Simulation summary

According to LDA, the (310) surface of Mo₅Cr₄ (I4/mmm, tetragonal) (NSP calculation) has a work function φ of 4.19 eV.
At the HSE06 level, SrMg₂O₃ (Immm, orthorhombic) shows a computed energy band gap of 4.99 eV.
According to r2SCAN+rVV10, K₂BaSnTe₄ (I4̄2m, tetragonal) has a V/N of 36.9 A^3/atom.
At the r2SCAN+rVV10 level, the (001) surface of tetragonal ruthenium sesquisilicide (remark: a learned potential puts a cut that couldn't be used 0.54 J/m² lower; the crystal distorts in a learned potential) shows an electron affinity χ from a semilocal functional of 4.22 eV and an ionisation potential from a semi-local functional of 4.74 eV.
According to r²SCAN, the (110) surface of Heusler Cu₂TiAl has a work function φ of 4.63 eV.
At the r²SCAN level, Sr3CaAg4 (Pm) shows a V/N of 30.4 A^3/atom.
According to r²SCAN, the (201̄) surface of Cs₄OsO₄ (C2/m, monoclinic) has a DFT-r2SCAN OH adsorption energy of -0.69 eV, a DFT-r2SCAN OOH adsorption energy of 2.12 eV and an OH adsorption energy minus OOH adsorption energy with the r2SCAN meta-GGA functional of -2.81 eV.
At the r²SCAN level, Na5GdMo4O16 (I41/a) shows a computed energy band gap of 4.32 eV.